{"formula": "SnHfZn4O8", "sg": "P2/m, monoclinic", "case": "neutral O interstitial, 28-atom cell", "xc": "r2SCAN", "maximum change in position of a host atom [angstrom]": 0.299}
{"formula": "MoY3C3", "sg": "Cmcm, orthorhombic", "case": "neutral C vacancy (site 2 of 2), 28-atom cell", "xc": "r2SCAN", "maximum change in position of a host atom [angstrom]": 0.114}
{"formula": "Mo5WTa", "sg": "I4mm, tetragonal", "case": "neutral Mo vacancy (site 5 of 5), 35-atom cell", "xc": "r2SCAN", "maximum change in position of a host atom [angstrom]": 0.059}
{"formula": "Al3In2As4Sb", "sg": "I-4m2, tetragonal", "case": "neutral Li at an interstitial site, 30-atom cell", "xc": "r2SCAN", "maximum change in position of a host atom [angstrom]": 0.129}
{"formula": "WCaO4", "sg": "P2/c, monoclinic", "case": "neutral Ar at an interstitial site, 24-atom cell", "xc": "HSE06", "maximum change in position of a host atom [angstrom]": 1.027}
{"formula": "Ga4InPSb4", "sg": "R3m, rhombohedral", "case": "neutral Ga interstitial, 30-atom cell", "xc": "r2SCAN", "maximum change in position of a host atom [angstrom]": 0.238}
{"formula": "SnTlCl3", "sg": "P-1, triclinic", "case": "neutral Sn interstitial, 30-atom cell", "xc": "r²SCAN+rVV10", "maximum change in position of a host atom [angstrom]": 0.855}
{"formula": "In8N5P3", "sg": "Pm, monoclinic", "case": "neutral H at an interstitial site, 32-atom cell", "xc": "r2SCAN", "maximum change in position of a host atom [angstrom]": 0.593}
{"formula": "CsH", "sg": "P-6m2", "case": "neutral Li interstitial, 36-atom cell", "xc": "r2SCAN", "maximum change in position of a host atom [angstrom]": 0.651}
{"formula": "Ge11C", "sg": "C2, monoclinic", "case": "neutral Ge interstitial, 24-atom cell", "xc": "r2SCAN", "maximum change in position of a host atom [angstrom]": 1.026}
{"formula": "SnSi7C2", "sg": "Cm", "case": "neutral Li interstitial, 30-atom cell", "xc": "r2SCAN", "maximum change in position of a host atom [angstrom]": 0.170}
{"formula": "CrCdO6I", "sg": "P312", "case": "neutral Cr interstitial, 27-atom cell", "xc": "r2SCAN", "remark": "not the ground state", "maximum change in position of a host atom [angstrom]": 2.196}
{"formula": "Sc2MnS4", "sg": "Fd-3m", "case": "neutral Li interstitial, 28-atom cell", "xc": "r2SCAN", "remark": "not the ground state", "maximum change in position of a host atom [angstrom]": 1.833}
{"formula": "TiKPSe5", "sg": "P-1, triclinic", "case": "neutral P-on-Se antisite defect (site 4 of 4), 32-atom cell", "xc": "HSE06", "maximum change in position of a host atom [angstrom]": 0.173}
{"formula": "MnBaS2O8", "sg": "P321, trigonal", "case": "neutral Mn interstitial, 36-atom cell", "xc": "r2SCAN", "maximum change in position of a host atom [angstrom]": 0.213}
{"formula": "Ga2Pt3Mg2", "sg": "R-3m, rhombohedral", "case": "neutral C at an interstitial site, 28-atom cell", "xc": "r2SCAN", "maximum change in position of a host atom [angstrom]": 0.248}
{"formula": "Cu6ScSi2", "sg": "P4/mmm, tetragonal", "case": "neutral O at an interstitial site, 36-atom cell", "xc": "r2SCAN", "maximum change in position of a host atom [angstrom]": 0.167}
{"formula": "PtRh3Te8", "sg": "C2/m, monoclinic", "case": "neutral B at an interstitial site, 36-atom cell", "xc": "r2SCAN", "maximum change in position of a host atom [angstrom]": 1.854}
{"formula": "ordered Ga0.5Al0.5As", "sg": "Cm, monoclinic", "case": "neutral As-on-Ga antisite defect, 40-atom cell", "xc": "PBEsol", "maximum change in position of a host atom [angstrom]": 0.060}
{"formula": "Y8GeAs4S3", "sg": "R-3m, rhombohedral", "case": "neutral B at an interstitial site, 32-atom cell", "xc": "r2SCAN", "maximum change in position of a host atom [angstrom]": 0.276}
{"formula": "tetragonal NbSrO3", "case": "neutral O interstitial, 30-atom cell", "xc": "r2SCAN", "maximum change in position of a host atom [angstrom]": 1.092}
{"formula": "Mn6CN2", "sg": "P-31m", "case": "neutral N interstitial, 27-atom cell", "xc": "r2SCAN", "maximum change in position of a host atom [angstrom]": 0.232}
{"formula": "UCaLiF8", "sg": "I-4, tetragonal", "case": "neutral He at an interstitial site, 33-atom cell", "xc": "PBEsol", "maximum change in position of a host atom [angstrom]": 0.263}
{"formula": "AgYNa2I6", "sg": "R3, rhombohedral", "case": "neutral O at an interstitial site, 30-atom cell", "xc": "r2SCAN", "maximum change in position of a host atom [angstrom]": 1.025}
{"formula": "Au4MgSr2Si3", "sg": "P-4m2, tetragonal", "case": "neutral Au interstitial, 40-atom cell", "xc": "PBEsol", "maximum change in position of a host atom [angstrom]": 0.557}
{"formula": "Ca6Pd2Ge", "sg": "P31m", "case": "neutral C interstitial, 27-atom cell", "xc": "PBEsol", "maximum change in position of a host atom [angstrom]": 1.543}
{"formula": "RuLaNAs", "sg": "P4/nmm, tetragonal", "case": "neutral La vacancy, 32-atom cell", "xc": "r2SCAN", "maximum change in position of a host atom [angstrom]": 0.231}
{"formula": "TiSn3S7Se", "sg": "R3m", "case": "neutral Se interstitial, 24-atom cell", "xc": "r2SCAN", "maximum change in position of a host atom [angstrom]": 2.368}
{"formula": "ZnCd2Te3", "sg": "P1, triclinic", "case": "neutral Cu at an interstitial site, 36-atom cell", "xc": "r2SCAN", "maximum change in position of a host atom [angstrom]": 0.121}
{"formula": "AuCuLaGe2", "sg": "I-4m2, tetragonal", "case": "neutral La interstitial, 25-atom cell", "xc": "r2SCAN", "maximum change in position of a host atom [angstrom]": 2.580}
{"formula": "Sc2PBi", "sg": "R-3m", "case": "neutral O interstitial, 28-atom cell", "xc": "r2SCAN", "maximum change in position of a host atom [angstrom]": 0.473}
{"formula": "AlCuAg2Se4", "sg": "I-4, tetragonal", "case": "neutral O at an interstitial site, 32-atom cell", "xc": "r2SCAN", "maximum change in position of a host atom [angstrom]": 0.719}